First-principles data

When O-site vacancy in 2:1 Ga:Zn amorphous oxide (cation atomic ratio) (168-atom supercell, sample 3, EF at the CBM, referenced to ½O2) is calculated with HSE06 (relaxed in HSE06) (remark: a learned potential made the glass; not checked against measurements), the min. E_f over sites (charge state +2) is 3.16 eV and the min. E_f over sites (charge state 0) is 2.97 eV.